{"compound": "orthorhombic Fe₆Co₅Ni", "space_group": "Cmmm", "system": "(001)-plane biaxial strain: +0.5%", "method": "PBEsol", "D(E) averaged from about 0.4 eV below to about 0.4 eV above E_F [states/eV per atom]": 0.947, "spin polarization near the Fermi level [%]": -66.04, "maximum local spin moment [μ_B]": 2.712, "E_strained − E_unstrained [meV atom⁻¹]": 0.302, "mean in-plane stress (negative in compression) [GPa]": 0.853}
{"compound": "rhombohedral Mg₂TiGeO₆", "space_group": "R3", "system": "(101̄0)-plane biaxial strain: -0.8%", "method": "PBE+U", "remark": "doubtful", "directionally averaged hole effective mass (harmonic mean) [m_e]": 1.764}
{"compound": "GeSi11", "space_group": "C2", "system": "+1.5% shear strain between [100] and [010]", "method": "PET-OMAD-S (machine-learned potential)", "E_strained − E_unstrained [meV atom⁻¹]": 0.920, "shearing stress [GPa]": 0.947}
{"compound": "tetragonal Y₂CuO₄", "space_group": "I4/mmm", "method": "WC", "calculated bandgap [eV]": 0.00}
{"compound": "orthorhombic TiAl₃", "space_group": "Pmm2", "measured": "TiAl3 (tI8, I4/mmm): bulk modulus 105.6 GPa (polycrystal, average of single-crystal constants)", "method": "EAM (force field)", "incompressibility [GPa]": 107}
{"compound": "trigonal ordered Cd₀.₅Zn₀.₅Te", "space_group": "P3m1", "method": "PBEsol", "remark": "without LO-TO splitting", "top zone-centre optical mode [cm^-1]": 176}
{"compound": "layered perovskite Li₂La₂Ti₃O₁₀", "method": "PBEsol", "atomic volume [Å³ per atom]": 11.4}
{"compound": "monoclinic TaNbO₅", "space_group": "P2/m", "method": "PBEsol", "E_form [eV/atom]": -2.81}
{"compound": "15R-SiC", "space_group": "R3m", "system": "uniaxial strain ε = -0.5% along [0001]", "measured": "unstrained SiC (15R, R3m): a = 3.079, c = 37.78 Å, density 3.21 g/cm³", "method": "PBEsol", "lattice constant a [angstrom]": 3.082, "lattice constant c [angstrom]": 37.61, "crystallographic density D_x [g/cc]": 3.229, "average nearest-neighbor distance [angstrom]": 1.884, "shortest bond length from Si to its first coordination sphere [angstrom]": 1.883, "first-shell Si bond distance (max.) [angstrom]": 1.889}
{"compound": "SnGe", "space_group": "F-43m", "method": "HSE03", "calculated bandgap [eV]": 0.00}
{"compound": "ScGaSe2Te", "space_group": "R3m", "method": "PBE+D3(BJ)", "E_form [eV/atom]": -0.93}
{"compound": "ZrTiSnS6", "system": "sheet", "method": "LDA", "calculated minimum direct band gap [eV]": 0.810}
{"compound": "monoclinic Na₆Li₂Fe₅O₁₀", "space_group": "Cm", "method": "PBE+U", "lattice constant a [angstrom]": 8.478, "b-axis length [angstrom]": 14.37, "lattice constant c [angstrom]": 5.763, "lattice angle β of the conventional cell [°]": 113.9}
{"compound": "monoclinic TiNb₄CN₄", "space_group": "C2/m", "system": "uniaxial strain ε = +2% along [100]", "method": "PBEsol", "atomic volume [Å³ per atom]": 10.5}
{"compound": "GdPtGe", "space_group": "Pnma", "method": "PBE+U", "lattice constant a [angstrom]": 7.144, "b-axis length [angstrom]": 4.411, "lattice constant c [angstrom]": 7.686}
{"compound": "cubic CsTlI₃", "space_group": "Pm3̄m", "method": "PBE+D3(BJ)", "atomic volume [Å³ per atom]": 47.1}